Q: What does HSE06 on r2SCAN geometries give for an O atom (neighbours Ga at 1.82 Å (which has 4 O), Ga at 1.84 Å (4 O), Zn at 2.05 Å (6 O); 2.88 Å from the defect) at an O vacancy (charge 0; the missing O was bonded to 2 Ga and 1 Zn; nearest metals Ga at 1.1 Å, Zn at 2.1 Å, Ga at 2.8 Å, Ga at 3.0 Å and Ga at 3.2 Å) in amorphous InGaZnO4 (remark: such values missed their lab check; a learned potential made the glass; the sign means little, as η is near 1)?
A: The quadrupole coupling C_Q of ¹⁷O is 5.71 MHz and the field-gradient asymmetry η is 0.94.